First-principles data

With HSE06, we obtain for BaSr<sub>3</sub>Zr<sub>4</sub>O<sub>12</sub> (Pm) a V/N of 14.0 Å3/atom.

Calculations on K<sub>2</sub>ZrTe<sub>3</sub> (P2<sub>1</sub>/m) with r2SCAN yield a V/N of 35.5 Å3/atom.

With HSE06, we obtain for In<sub>2</sub>Sn<sub>2</sub>O<sub>7</sub> (Fd-3m) a V/N of 12.1 Å3/atom.

Calculations on the ZrMoN(001) surface (P4/nmm) with r2SCAN (remark: on (001), O next to Zr, H to N) yield an E<sub>ads</sub>(dissociated H<sub>2</sub>O, adjacent fragments, r2SCAN) of -0.75 eV.

With r2SCAN, we obtain for the KLi<sub>3</sub>SiO<sub>4</sub>(130) surface (I4/m) a surface energy σ of 0.76 J/m^2.

Calculations on the ZnRhB<sub>4</sub>C<sub>16</sub>N<sub>16</sub>(001) surface (C2/m) with r2SCAN+rVV10 yield a surface energy σ of 0.23 J/m^2.

With r2SCAN, we obtain for the BaMg(CO<sub>3</sub>)<sub>2</sub>(01-18) surface (R-3c) a surface energy σ of 0.44 J/m^2.

Calculations on BaCa<sub>2</sub>V<sub>2</sub>O<sub>8</sub> (R-3) with r2SCAN yield a net spin moment of 0.00 μ_B/atom.

Calculations on Mg<sub>6</sub>GaSn<sub>2</sub> (P-62m) with OFR2 yield a V/N of 21.9 Å3/atom.

Calculations on magnetoplumbite-type SrGa<sub>12</sub>O<sub>19</sub> with r2SCAN yield a shear modulus of 85 GPa and a Young modulus of 224 GPa.

Calculations on PbNi<sub>2</sub>V<sub>2</sub>O<sub>8</sub> (I4<sub>1</sub>cd) with r2SCAN+U yield a largest atom-resolved magnetic moment of 1.68 μB, a μ<sub>0M</sub> of 0.00 T and an energetic preference for ferromagnetism over the lowest-lying alternative ordering of -14 meV per magnetic atom.

Calculations on the AgCuHgSnTe<sub>4</sub>(101) surface (I-4) with r2SCAN yield a surface energy σ of 0.30 J/m^2.

With r2SCAN, we obtain for Zr<sub>6</sub>PdZn (I4/mmm) a shear modulus of 44 GPa and a Young modulus of 117 GPa.

Calculations on the (110) surface of KInTe2 (I4/mcm) with r2SCAN yield a surface energy σ of 0.20 J/m^2.

Calculations on N at an interstitial site in Ir<sub>3</sub>Si<sub>2</sub> (P-3m1) with r2SCAN yield an E<sub>bind</sub> (single N interstitial) of -3.26 eV, a relaxation volume of one N interstitial of 8.4 Å^3 and a net spin moment change of the simulation cell after inserting one nitrogen atom of 0.00 μB.

With r2SCAN, we obtain for Gd<sub>2</sub>Mn<sub>2</sub>O<sub>7</sub> (Fd-3m) a B<sub>0</sub> of 207 GPa.

Calculations on Cu16Zn7TiSn8Se24S8 (P1) with r2SCAN (remark: the magnetic order is undecided) yield a net spin moment of 0.03 μ_B/atom.

With r2SCAN+rVV10, we obtain for Ta<sub>2</sub>Ni<sub>3</sub>Ga (P6<sub>3</sub>/mmc) a ΔH<sub>f</sub> of -0.34 eV/atom.

Calculations on a neutral Se vacancy in K<sub>2</sub>Pt<sub>3</sub>SnSe<sub>6</sub> (P-3m1) with r2SCAN+rVV10 yield a M<sub>tot</sub>(with vacancy) − M<sub>tot</sub>(pristine) of 0.00 μB.

With r2SCAN, we obtain for the Ta<sub>6</sub>Zn<sub>7</sub>(11-20) surface (R-3m) an electron work function of 4.67 eV.

Calculations on the hcp Tl(11-21) surface with r2SCAN+rVV10 yield an electron work function of 3.65 eV. As measured, Tl (P63/mmc) has a work function of 3.84 eV (contact potential difference).

With r2SCAN+U, we obtain for the Ti<sub>2</sub>VO<sub>4</sub>(010) surface (Fdd2) an energy change upon H<sub>2</sub>O adsorption on a metal or metalloid ion of -1.16 eV, an energy change upon NH<sub>3</sub> adsorption on a metal or metalloid ion of -1.27 eV and a cation-site adsorption energy of H<sub>2</sub>O relative to that of NH<sub>3</sub> of 0.11 eV.

Calculations on He at an interstitial site in kotulskite (PdTe) with r2SCAN yield an E<sub>bind</sub> (single He interstitial) of -1.27 eV, a relaxation volume of one He interstitial of 5.0 Å^3 and a net spin moment change of the simulation cell after inserting one helium atom of 0.00 μB.

Calculations on the Nb<sub>2</sub>Mn<sub>3</sub>Al(11-22) surface (P6<sub>3</sub>/mmc) with r2SCAN yield an electron work function of 4.07 eV.

Calculations on Bi incorporated on the Te sublattice in Mg<sub>3</sub>ZnTe<sub>4</sub> (P-43m) with r2SCAN+rVV10, against HSE06's band edges yield a donor level below the CBM of 2.22 eV, an acceptor charge transition level referenced to the VBM of 1.25 eV and a deepest defect transition level, from the nearer of the VBM and CBM of 1.25 eV.

With r2SCAN+rVV10, we obtain for PrAgAsP (Pnma) a density ρ of 6.94 g/cm3, an E<sub>hull</sub> (compound itself excluded from the hull) of 42 meV/atom and an electronic DOS g(E<sub>F</sub>) of 0.14 per eV per atom.

With r2SCAN, we obtain for LaRh<sub>3</sub> (Pm-3m) a ΔH<sub>f</sub> of -0.35 eV/atom.

With r2SCAN, we obtain for YPd (Pm-3m) a V/N of 21.4 Å3/atom.

With r2SCAN, we obtain for Ag<sub>8</sub>Zn<sub>4</sub>In (P-43m) a ΔH<sub>f</sub> of -0.01 eV/atom.

Calculations on Cu<sub>3</sub>TeS<sub>3</sub>Cl (R3m) with r2SCAN yield a net spin moment of 0.00 μ_B/atom.

Calculations on ThW<sub>2</sub>Si<sub>2</sub>C (P4/mmm) with r2SCAN yield a B<sub>0</sub> of 213 GPa.

With r2SCAN, we obtain for TiGeO<sub>4</sub> (I4<sub>1</sub>md) a net spin moment of 0.00 μ_B/atom.